Computed values

Compound	Space group	Case	Theory	Remark	Result
Sc$_{6}$Sb$_{3}$AsSe$_{2}$	C2/m	-	DFT (LDA)	-	density of states N(E) averaged over approximately E$_{F}$ ± 0.4 eV 0.401 states/eV per atom
Sc$_{6}$Mg$_{2}$N(111) surface	Fm-3m	15.7 Å thick film	DFT-r2SCAN	-	density of states N(E) averaged over approximately E$_{F}$ ± 0.2 eV 1.054 states/eV per atom
Ga$_{2}$TeS	-	isolated sheet	WC	doubtful	ionization potential (IP) 4.79 eV
TaCs₃O₄	I-42m	(100) facet, 15.3 Å thin film	TM	-	ionization potential (IP) 4.47 eV
InTiHf$_{3}$	Cmcm	Ta substituting for Hf (TaHf) (site 2 of 3), 16.7% Ta-doped	DFT-r2SCAN	-	lattice constant a 4.104 Å; unit cell dimension b 22.76 Å; lattice parameter c 4.395 Å; ⟨d⟩ from the doped site to its 12 NNs 3.046 Å; relative change in volume per atom -2.187 %
BiRuSc$_{2}$	P4/mmm	Mn substituting for Sc (MnSc), 1 out of 16	DFT-PBEsol	-	density of states N(E) averaged over approximately E$_{F}$ ± 0.4 eV 0.390 states/eV per atom; spin polarisation in the vicinity of the Fermi level 1.15 %; net μ$_{spin}$ per cell 4.469 Bohr magnetons; highest spin moment of any atom 3.839 Bohr magnetons
CsBrF	I4/mmm	-	DFT-HSE06	-	V/N 31.7 Å³/atom
Sc3Ru2Pt	-	(101) film, about 12 Å thick ({310} on the underlying cubic axes)	rev-vdW-DF2	-	density of states N(E) averaged over approximately E$_{F}$ ± 0.2 eV 0.489 states/eV per atom
AlGa$_{2}$B$_{2}$P$_{5}$	Cm	S substituting for P (SP) (site 5 of 5), 6.67% S-doped	DFT-HSE06	-	theoretical largest gap near E$_{F}$ 1.234 eV; theoretical HOMO-LUMO gap 0.000 eV
GaZnTiHf	I-4m2	neutral antisite Ti on the Ga sublattice (TiGa), 32-site supercell, all Δμ = 0 relative to the elemental phases	DFT-PBEsol	-	defect formation energy 1.48 eV
Co$_{7}$Fe	P-6m2	-	EAM (force field)	without LO-TO splitting	highest-frequency Γ mode without LO–TO splitting 317 1/cm
Pb$_{3}$Zr$_{5}$Se	P6$_{3}$/mcm	P substituting for Se (PSe), 1 out of 4	r2SCAN+SOC	doubtful: it includes the strain energy of another functional's geometry	energy of substitution -0.35 eV
Ta$_{2}$Y$_{2}$C$_{3}$	P-1	neutral C vacancy (VC) (next to 2 Ta), 35-site supercell, all Δμ = 0 relative to the elemental phases	DFT-r2SCAN	-	defect formation energy 2.27 eV
Al$_{3}$Ni$_{7}$(010) surface	C2/m	5.4 Å thick film	r2SCAN+rVV10	-	work function φ 4.81 eV
Zr3AlSe	Cmcm	-	DFT-HSE06	-	density of states N(E) averaged over approximately E$_{F}$ ± 0.4 eV 0.424 states/eV per atom
NbZr$_{3}$HfN$_{5}$	I4mm	-	DFT-HSE06	doubtful: it includes the strain energy of another functional's geometry	formation energy per atom -1.67 eV atom⁻¹
InTi$_{2}$N MAX phase	-	Mg substituting for In (MgIn), 1 out of 8	SOGGA11	-	density of states N(E) averaged over approximately E$_{F}$ ± 0.4 eV 0.577 states/eV per atom
Pt$_{2}$MgCa$_{2}$	-	(100)-oriented slab, thickness ≈ 9 Å	optB88-vdW	doubtful	density of states N(E) averaged over approximately E$_{F}$ ± 0.2 eV 0.418 states/eV per atom
Au$_{5}$MgAs	P4/mmm	-	DFT-r2SCAN	-	lattice constant a 4.125 Å; lattice parameter c 7.646 Å
Zn$_{7}$S$_{6}$Te	Cm	neutral S vacancy (VS) (site 1 of 6), 42-atom simulation cell	revPBE0	doubtful: the step to a band edge, which was taken from another method's bands, may not hold here	theoretical largest gap near E$_{F}$ 2.792 eV; theoretical HOMO-LUMO gap 2.792 eV
HfNiP$_{2}$	P4/nmm	Co substituting for Ni (CoNi), 1 out of 8	DFT-PBEsol	-	energy of substitution 0.18 eV
Pd7Te	Fm-3m	neutral Pd vacancy (next to 12 Pd), 32-atom cell, Te-rich	DFT-PBEsol	-	defect formation energy 1.43 eV
Mn$_{5}$V$_{4}$Nb(110) surface	P4/mmm	8.1 Å thick film	DFT-r2SCAN	doubtful	theoretical E$_{g}$ 0.00 eV
Ga$_{6}$FeY$_{2}$	-	(111)-oriented slab, thickness: approx. 15 Å, indexing: ordered cell	SOGGA	doubtful	density of states N(E) averaged over approximately E$_{F}$ ± 0.2 eV 0.448 states/eV per atom; spin polarisation in the vicinity of the Fermi level 6.62 %; highest spin moment of any atom 1.873 Bohr magnetons